Computed values

HSE06 predicts that the (100) face of Zr₂Rh₂In (space group P4/mbm) (3.7 Å film) has a density of states N(E) averaged over approximately E_F ± 0.2 eV of 0.704 states/eV per atom.
MACE-MPA-0 (machine-learned potential) gives Cu₂InSi (space group P2₁/m) a formation energy from the elements of 0.0 eV atom⁻¹.
r²SCAN predicts that a cobalt substitutional on gold (Co_Au) in Pd₃Au₂In₂ (space group R3̄m) (1 in 8) has a density of states N(E) averaged over approximately E_F ± 0.4 eV of 0.343 states/eV per atom, a spin polarization P close to the Fermi level of -4.86 %, a total magnetic moment per cell of 2.069 μB and a highest spin moment of any atom of 2.059 μB.
GGA-PBEsol gives Rb₂In₂Se₃S (space group Pm) a formation energy from the elements of -0.8 eV atom⁻¹.
PET-MAD-S 1.6 (machine-learned potential) predicts that a neutral titanium vacancy (V_Ti) (7-fold site) in Ti₅Sn₄ (space group P6₃/mcm) (36-atom cell, Ti-rich) has a formation enthalpy of 1.3 eV.
BEEF-vdW predicts that the (010) surface of Zr2Ta3Ge4 (space group P21/c) (10.4 Å film) has a density of states N(E) averaged over approximately E_F ± 0.2 eV of 0.530 states/eV per atom.
HSE06+D3(BJ) gives B substituting for Ga in β-GaS (space group P63/mmc) (1 in 16) a calculated widest DOS gap near the Fermi level E_F of 2.098 eV and a calculated energy gap between occupied and unoccupied states of 2.098 eV. Measurements on undoped GaS (P63/mmc) find a band gap of 2.5 eV.
r²SCAN predicts that the (100) surface of NbWGe2Si2 (space group C2/m) (12.2 Å film) has a density of states N(E) averaged over approximately E_F ± 0.2 eV of 0.494 states/eV per atom.
PET-OMat-S (machine-learned potential) gives a sulfur substitutional on arsenic (S_As) in KLi₂As (space group R3̄m) (1 in 16) a ΔE_sub of -1.0 eV.
GGA-PBEsol gives a neutral aluminum vacancy (V_Al) in ScAuAl (space group P6̄2c) (36-atom cell) a density of states N(E) averaged over approximately E_F ± 0.4 eV of 0.497 states/eV per atom.
r²SCAN gives NaCuTiF₆ (space group P312) a formation energy from the elements of -3.0 eV atom⁻¹.
HSE06 gives Ca₂Al₃Ga₅ (space group C222) a calculated E_g of 0.0 eV.
GGA-PBEsol predicts that the (010) face of NbW (space group Cmmm) (6.8 Å film) has a work function Φ of 4.8 eV.
r²SCAN gives BaCaCuO3 (space group C2/m) a shortest interatomic distance d_min of 1.919 Å.
LDA predicts that a lead substitutional on silicon (Pb_Si) (site 1 of 7) in Sn₄Ge₅Si₇ (space group Cm) (1 in 14) has a density of states N(E) averaged over approximately E_F ± 0.4 eV of 0.112 states/eV per atom.
HSE06 gives a neutral ruthenium vacancy (V_Ru) (14-fold site) in Ta₄WRu₃ (space group I4/mmm) (32-atom cell) a density of states N(E) averaged over approximately E_F ± 0.4 eV of 0.462 states/eV per atom.
BEEF-vdW predicts that the (10-11) surface of TiCo6Sn6 (space group P6/mmm) (12.0 Å film) (remark: doubtful: it includes the strain energy of another functional's geometry) has a surface energy σ of 1.1 J m-2.
GGA-PBEsol predicts that Mo₃N₂ (space group R3̄m) has a minimum optical phonon frequency ω_min at the Γ point (imaginary modes negative) of 119.4 cm^-1.
LDA predicts that BaSrNi2Zn2Ge4 (space group C222) has a V/N of 18 Å³ per atom.
r²SCAN predicts that a neutral vanadium vacancy (Vac_V) (site 2 of 4) in CaV₄O₈ (space group P1) (26-atom cell) has an average outward relaxation of the first-neighbor shell around the defect of 0.136 Å.
optB88-vdW gives a neutral aluminum vacancy (V_Al) in CrAlF₆ (space group R3̄) (32-atom cell) a total magnetic moment per cell of 9 μB and a highest spin moment of any atom of 2.708 μB.
HSE06 gives a (100)-oriented slab of Ti₂C (about 10 Å thick, with Zr for the outermost Ti) a density of states N(E) averaged over approximately E_F ± 0.2 eV of 0.387 states/eV per atom, a spin polarization P close to the Fermi level of 0.68 % and a highest spin moment of any atom of 0.166 μB.
rev-vdW-DF2 predicts that the (110) face of Mg₅Zn (space group P4/mmm) (8.9 Å film) has a density of states N(E) averaged over approximately E_F ± 0.2 eV of 0.371 states/eV per atom.
MVS predicts that the (110) face of Ag₂SnTiS₄ (space group Pmn2₁) (10.5 Å film) has a valence band maximum below the vacuum level of 5.8 eV.